compound; method; θ_O [ML]
oxygen left on a one-atom-thick platinum overlayer on the (0001) face of ruthenium by an exposure of 30 L to O2 at 400 K; kinetic Monte Carlo on the mean of r2SCAN and BEEF-vdW; 0.00
oxygen on W(110), after 30 L of O2 at 200 K; kinetic Monte Carlo on PET-MAD (a learned potential); 0.81